GGA-PBEsol run on hydroxylated α-cristobalite SiO2(101) (single silanols, 4.9 OH/nm²), band of the O-H stretch of OH bonded to Hf (the 2nd highest in wavenumber of 3 such; one mode per cell) at the reacting site before the step Hf-O-H* + HfCl4 → Hf-O-HfCl3* + HCl (earlier: HfCl4 binds at O-H and loses Cl as HCl, then H2O replaces the grafted group's Cl with OH, releasing HCl (three times)), cell area 1.6 nm² (remark: not checked against measurements; rough, from few k-points) finished: infrared intensity (per cell, summed over both in-plane directions) = 140 km/mol
rev-vdW-DF2 run on clean Si(001)-2×1, band of the antisymmetric deformation of SiH3 bonded to C (mixed with the umbrella of SiH3 bonded to C; 2 modes per cell) at the reacting site after the step SiH4(g) → SiH3* + H* (at the two atoms of one dimer (bare Si and bare C)), 2.4 nm² cell (remark: not checked against measurements; the product may have lower forms) finished: infrared intensity (per cell, field normal to the surface) = 0.0 km/mol
rev-vdW-DF2 run on β-Si3N4(0001) with 6.0 NH2 and 6.0 NH per nm², band of the rock of NH2 bonded to Si (2 modes per cell) at the reacting site before the step N-H* + Si(nPr)Cl3 → N-Si(nPr)Cl2* + HCl, 1.5 nm² cell (remark: not checked against measurements; less sure, as it couples to atoms that were held) finished: infrared intensity (per cell, field normal to the surface) = 0.0 km/mol
rev-vdW-DF2 run on hydroxylated monoclinic HfO2(-111), with 2.3 terminal OH and 2.3 bridging OH per nm², band of the Hf-O stretch of OH bonded to Hf (mixed with the torsion of OH bonded to Hf; 3 modes per cell), 1.3 nm² cell (remark: not checked against measurements) finished: infrared intensity (per cell, field normal to the surface) = 78 km/mol